Computed values

DFT (r2SCAN) gives a neutral O interstitial in Ta14WMo in P4/mmm (32-atom cell) a maximum host-atom displacement of 0.372 Å.

DFT (r2SCAN) gives a neutral C interstitial in Mo4Co3 in Cmmm (28-atom cell) a maximum host-atom displacement of 0.493 Å.

r2SCAN+D3(BJ) predicts that a neutral fluorine vacancy (site 5 of 6) in BaBi₂F₁₂ in #2 (supercell of 30 atoms) has a maximum host-atom displacement of 2.434 Å.

DFT (r2SCAN) gives neutral interstitial selenium in Sc₄CSe₃ in #65 (supercell of 32 atoms) a maximum host-atom displacement of 0.808 Å.

DFT (r2SCAN) gives a neutral O interstitial in Ca6GeO8 in Fm-3m (30-atom cell) a maximum host-atom displacement of 0.220 Å.

r2SCAN+D3(BJ) gives a neutral sulfur-on-tin antisite defect (site 3 of 3) in TiSn₃S₈ in #156 (supercell of 48 atoms) (remark: doubtful: the cells may differ in a second way, such as a distortion that only some of them made, so their differences needn't come from the stated change) a maximum host-atom displacement of 0.189 Å.

DFT-PBEsol predicts that a neutral silicon-on-rhodium antisite defect in Rh₂PdSi₂ in #127 (supercell of 30 atoms) has a maximum host-atom displacement of 0.241 Å.

DFT (r2SCAN) gives a neutral Sn interstitial in SnC in P3m1 (30-atom cell) a maximum host-atom displacement of 0.928 Å.

DFT (r2SCAN) predicts that a neutral aluminum vacancy in Ga₂AlNAs₂ in #8 (supercell of 36 atoms) has a maximum host-atom displacement of 0.402 Å.

DFT (r2SCAN) gives a neutral Ga interstitial in ZnGa6SnN8 in Pm (32-atom cell) a maximum host-atom displacement of 0.897 Å.

DFT (r2SCAN) predicts that a neutral hydrogen interstitial in CaScPt₂Al in #119 (supercell of 25 atoms) has a maximum host-atom displacement of 0.074 Å.

DFT (r2SCAN) predicts that a neutral fluorine vacancy in Cs₂KMoF₆ in #225 (supercell of 30 atoms) has a maximum host-atom displacement of 0.150 Å.

DFT (r2SCAN) gives a neutral O interstitial in Ga7AlN6P2 in Pm (32-atom cell) a maximum host-atom displacement of 0.498 Å.

DFT (r2SCAN) gives a neutral hydrogen interstitial in In₇P₅Sb₂ in #1 (supercell of 28 atoms) a maximum host-atom displacement of 0.468 Å.

DFT (r2SCAN) gives a neutral niobium vacancy (14-fold site) in Nb₃Ru₄Ga in #166 (supercell of 32 atoms) a maximum host-atom displacement of 0.109 Å.

DFT (r2SCAN) gives a neutral hydrogen interstitial in La₂IrPt₃Ga₄ in #115 (supercell of 30 atoms) a maximum host-atom displacement of 0.065 Å.